Simulation summary

1. bare Mo(110) surface relative to amorphous SiO₂ with 4.1 OH nm⁻², initial uptake of HfCl4 after the inhibitor bis(dimethylamino)dimethylsilane (100 Pa; a full layer wherever it stays), at 10 Pa precursor: transition-state theory on optB88-vdW//r2SCAN+rVV10 (no better than guessing on published processes) (remark: r2SCAN+rVV10 missed its lab check on sticking probabilities; first steps on ideal surfaces, not a film's selectivity; one patch of a glass that a learned potential made; the slab has a lower form; this approach missed its lab check on selectivity; uptake on Mo(110) is rough; uptake on SiO2 is rough) log10(R_Mo(110)/R_SiO₂) for uptake at 150 °C -5.3, log10(R_Mo(110)/R_SiO₂) for uptake at 250 °C -4.7, log10(R_Mo(110)/R_SiO₂) for uptake at 350 °C -3.9